Computed values

| Formula | Space group | System | Method | Result | observed |
|---|---|---|---|---|---|
| (11-20) WZ GaAs surface | - | thickness t = 8.1 Å | r²SCAN | surface energy γ 0.62 J/m2 | GaAs (zinc-blende, F-43m): surface energy = 0.86 J/m² ((110) face) |
| ordered Ba0.5Sr0.5CdAs2O7 | P1 | - | PBEsol | mixing energy relative to BaCdAs2O7 and SrCdAs2O7 in the P-1 structure 4.079 meV/atom | - |
| (110) B1 HfC surface | - | thickness t = 9.8 Å | PBEsol | E_vac − E_F 3.60 eV | HfC (Fm-3m): work function = 4 eV |
| InAl2P3 | P3m1 | - | rVV10 | near-Fermi-level density of states (DOS, window half-width ≈ 0.2 eV) 0.366 states/eV per atom | - |
| BiSbSe3 | R3m | two-dimensional (2D) nanosheet, 1L | LDA | electron affinity 4.99 eV | - |
| ordered Ga0.75Al0.25P | P-4m2 | - | rSCAN | computed largest energy gap near the Fermi level 1.893 eV; computed HOMO-LUMO energy gap ΔE_HL 1.893 eV | - |
| ordered Sc0.25Al0.75N | P3m1 | Si_Al center (site 1 of 3), 1/12 substitution | PBEsol | lattice parameter along the a axis 3.179 angstrom; lattice parameter c 10.31 angstrom; avg. dopant–NN distance (4 neighbors) 1.800 angstrom; change in cell volume per atom -0.687 % | - |
| ordered Si0.5Ge2.5N4 | R-3m | - | MACE-MPA-0 (machine-learned potential) | arithmetic mean of the Voigt and Reuss shear moduli 160.3 GPa; E_Hill 381.9 GPa; maximum phonon frequency at Γ (simulation cell) 804.0 cm-1; mixing energy relative to Si3N4 and Ge3N4 in the Fd-3m structure -0.424 meV/atom | - |